DFT results

compound & symmetry & case & method & remark & mean electron mass [m_e] \\
\hline
ordered Pb$_2$CdSe$_{1.5}$S$_{1.5}$ & #59 & SL with (m, n) = (2, 2) & DFT (r2SCAN) & - & 0.19 \\
K4Sn2Ge2As2SbP & Cm & 1 + 1 superlattice & LAK & - & 0.22 \\
LiAuSe & #63 & - & DFT (PBEsol) & doubtful: it relaxed to a cell whose proportions differ from the given one's by over 8% & 0.34 \\
ZrGeO4 & I41/amd & - & TM & - & 0.61 \\
ordered GaTe$_{0.25}$Se$_{0.25}$S$_{0.5}$ & #156 & SL with (m, n) = (2, 2) & r²SCAN+D3(BJ) & doubtful & 0.20 \\
LiNbO3-type zinc metastannate & #161 & - & mBJ & - & 0.30 \\
Mg3ZnSeSTe2 & Pmm2 & 1 + 1 superlattice & DFT (PBEsol) & - & 0.19 \\
ordered GaAs$_{0.5}$P$_{0.5}$ & #29 & SL with (m, n) = (2, 2) & HSE03 & - & 0.17 \\
LiTlBr$_4$ & #12 & - & rev-vdW-DF2 & - & 0.30 \\
CeSnO$_4$ & #123 & SL with (m, n) = (1, 1) & r²SCAN+D3(BJ)-ATM & - & 0.32 \\
MgPbP$_2$ & #122 & - & DFT (r2SCAN) & - & 0.10 \\
GeSeS & #7 & SL with (m, n) = (1, 1) & r²SCAN-L & - & 0.82 \\
ordered Cs$_{0.5}$Na$_{0.5}$ZnAs & #99 & - & DFT (r2SCAN) & - & 0.11 \\
Cd$_4$MgHgSe$_4$Te$_2$ & #31 & SL with (m, n) = (2, 2) & DFT (PBEsol) & - & 0.05 \\
SrY$_2$S$_4$ & #10 & - & DFT (r2SCAN) & - & 0.48 \\
1T-HfS2 & P-3m1 & - & r²SCAN+D3(BJ) & - & 0.61 \\